Calculated properties

[r²SCAN] Ti3GaC2 [P63/mmc]: elongation ratio of the Wulff shape = 1.14, Wulff shape flatness = 1, fractional area of the dominant set of symmetry-equivalent faces on the Wulff polyhedron = 43.6 %, weighted surface energy of the Wulff shape = 2.27 J/m^2, formation energy of a 5 nm nanoparticle = -0.693 eV per atom, particle sphericity from the Wulff construction = 0.91
[r²SCAN] Ca₅Ge₃O₁₁ [P1̄, no. 2]: elongation ratio of the Wulff shape = 1.066, Wulff shape flatness = 1.22, fractional area of the dominant set of symmetry-equivalent faces on the Wulff polyhedron = 20 %, weighted surface energy of the Wulff shape = 0.87 J/m^2, formation energy of a 5 nm nanoparticle = -2.622 eV per atom, particle sphericity from the Wulff construction = 0.89
[r²SCAN+rVV10] ScSn3 [Pm-3m]: elongation ratio of the Wulff shape = 1, Wulff shape flatness = 1, weighted surface energy of the Wulff shape = 0.545 J/m^2, formation energy of a 5 nm nanoparticle = -0.163 eV per atom, particle sphericity from the Wulff construction = 0.96
[r²SCAN] CuNbO₃F [P1̄, no. 2]: elongation ratio of the Wulff shape = 1.43, Wulff shape flatness = 1.23, fractional area of the dominant set of symmetry-equivalent faces on the Wulff polyhedron = 31 %, weighted surface energy of the Wulff shape = 0.70 J/m^2, formation energy of a 5 nm nanoparticle = -2.220 eV per atom, particle sphericity from the Wulff construction = 0.874
[r²SCAN] Ti₇WN₈ [Fm3̄m, no. 225]: elongation ratio of the Wulff shape = 1, Wulff shape flatness = 1, weighted surface energy of the Wulff shape = 1.442 J/m^2, formation energy of a 5 nm nanoparticle = -1.579 eV per atom
[r²SCAN] Hf₃Ru₃SiP₂ [P6̄2m, no. 189]: elongation ratio of the Wulff shape = 1, Wulff shape flatness = 1.05, weighted surface energy of the Wulff shape = 1.949 J/m^2, formation energy of a 5 nm nanoparticle = -0.904 eV per atom, particle sphericity from the Wulff construction = 0.92
[r²SCAN] Sc₃SiN [P4/mbm, no. 127]: elongation ratio of the Wulff shape = 1.04, Wulff shape flatness = 1, fractional area of the dominant set of symmetry-equivalent faces on the Wulff polyhedron = 31 %, weighted surface energy of the Wulff shape = 1.43 J/m^2, formation energy of a 5 nm nanoparticle = -1.061 eV per atom, particle sphericity from the Wulff construction = 0.94
[r²SCAN+rVV10] Sc₅S₇ [C2/m, no. 12]: elongation ratio of the Wulff shape = 1.01, Wulff shape flatness = 1.17, fractional area of the dominant set of symmetry-equivalent faces on the Wulff polyhedron = 40 %, weighted surface energy of the Wulff shape = 0.815 J/m^2, formation energy of a 5 nm nanoparticle = -2.063 eV per atom, particle sphericity from the Wulff construction = 0.89
[r²SCAN+rVV10] Ag₂BeSnTe₄ [I4̄2m, no. 121]: elongation ratio of the Wulff shape = 1.06, Wulff shape flatness = 1, weighted surface energy of the Wulff shape = 0.42 J/m^2, formation energy of a 5 nm nanoparticle = -0.080 eV per atom, particle sphericity from the Wulff construction = 0.97, {001} Wulff area fraction = 10.5 %
[r²SCAN] MnPdSb₆ [C2/m, no. 12]: elongation ratio of the Wulff shape = 1.01, Wulff shape flatness = 1.005, fractional area of the dominant set of symmetry-equivalent faces on the Wulff polyhedron = 14 %, weighted surface energy of the Wulff shape = 0.58 J/m^2, formation energy of a 5 nm nanoparticle = -0.044 eV per atom, particle sphericity from the Wulff construction = 0.95
[r²SCAN+rVV10] Pb3Sb2Te2S4 [R-3m]: elongation ratio of the Wulff shape = 1, Wulff shape flatness = 2.48, fractional area of the dominant set of symmetry-equivalent faces on the Wulff polyhedron = 49 %, weighted surface energy of the Wulff shape = 0.28 J/m^2, formation energy of a 5 nm nanoparticle = -0.375 eV per atom, particle sphericity from the Wulff construction = 0.78
[r²SCAN] Hf7N8 [P-1]: elongation ratio of the Wulff shape = 1.01, Wulff shape flatness = 1.05, fractional area of the dominant set of symmetry-equivalent faces on the Wulff polyhedron = 30.8 %, weighted surface energy of the Wulff shape = 1.63 J/m^2, formation energy of a 5 nm nanoparticle = -1.728 eV per atom, particle sphericity from the Wulff construction = 0.83